Calculated properties

With hybrid DFT (HSE06), we obtain for GaIn7S8 (Pm) a calculated widest band gap in the vicinity of the Fermi level of 2.396 eV and a calculated energy of the lowest unoccupied state relative to the highest occupied state of 2.396 eV.
Calculations on Ga4La9 (I4/m) with DFT (r2SCAN) yield an a of 12.42 Å, a unit cell dimension c of 5.199 Å, a ρ of 6.336 g/cm3, a mean NN distance of 3.111 Å and a shortest interatomic distance d_min of 3.089 Å.
Calculations on a neutral Al-on-Cu antisite (site 1 of 5) in Ca2Cu7Al3 (P2/m) (24-atom cell) with DFT (r2SCAN) yield a mean outward displacement of first-shell atoms from the defect site of 0.020 Å and a max. displacement of host atoms of 0.067 Å.
Calculations on Ba2CuPPd6(11-20) (R-3m) (film 10.2 angstroms in thickness) with DFT (r2SCAN) yield an E_surf of 1.03 J m⁻².
Calculations on Bi at the S position (BiS) in stannite-type CZTS (1 of 16 replaced) with MACE-MPA-0 (machine-learned potential) yield a substitution energy of 1.87 eV.
Calculations on Si substituting for Sn (site 2 of 4) in Sn4GeS4Se6 (P3m1) (1 in 12) with r2SCAN+D3(BJ) yield an a of 3.692 Å, a unit cell dimension c of 30.44 Å, a mean dopant–neighbour distance over the 6 closest atoms of 2.491 Å and a relative change in volume per atom of -1.237 %.
Calculations on Mn substituting for Pd (site 3 of 4) in Pd20Te7 (R-3) (1 in 20) with vdW-DF-cx yield a D(E) averaged from about 0.4 eV below to about 0.4 eV above EF of 0.465 states/eV per atom, a spin polarisation in the vicinity of the Fermi level of -4.23 %, a total spin moment ms of the cell of 4.411 μ_B and a highest spin magnetic moment among all atomic sites of 4.025 μ_B.
With N12, we obtain for Br5InNa4(110) (I4/m) (film 13.5 angstroms in thickness) an ionization potential of 4.39 eV.
Calculations on Be2Hg2MgSe3Te2 (Cm) with DFT (PBEsol) yield a cell volume per atom of 25.1 Å^3/atom.
With DFT (r2SCAN), we obtain for Sc6Sn2Si (P-62m) a cell volume per atom of 22.5 Å^3/atom.
Calculations on CoGe2Nb(100) (P4/nmm) (film 12.9 angstroms in thickness) with DFT (PBEsol) yield a D(E) averaged from about 0.2 eV below to about 0.2 eV above EF of 0.631 states/eV per atom.
Calculations on Br6Cs2NaTi (Fm-3m) with PET-OMat-S (machine-learned potential) yield a VRH shear modulus G of 7.91 GPa, an aggregate Young's modulus Y (VRH) of 20.25 GPa, a second-order elastic constant C11 of 28.28 GPa, a second-order elastic constant C12 of 8.91 GPa, a second-order elastic constant C44 of 6.91 GPa and a Voigt-Reuss-Hill Poisson ratio ν_VRH of 0.280.
With DFT (PBEsol), we obtain for C at the N position (CN) (next to 4 Ti and 2 Zr) in HfN6Ti3Zr2 (P2/m) (1 of 12 replaced) a D(E) averaged from about 0.4 eV below to about 0.4 eV above EF of 0.389 states/eV per atom.
With HSE12, we obtain for a neutral missing Se atom (VSe) in a sheet of ClScSe (36-atom host supercell) (remark: doubtful) an electron affinity of 4.22 eV.
With PET-OMat-S (machine-learned potential), we obtain for N4Nb2TaTi(110) (P4mm) (film 4.3 angstroms in thickness) an E_surf of 1.01 J m⁻².
Calculations on the (100) surface of Pt4NiGa (Cmmm) (7.8 Å film) with v2-sregTM yield a calculated VBM–CBM gap of 0.00 eV.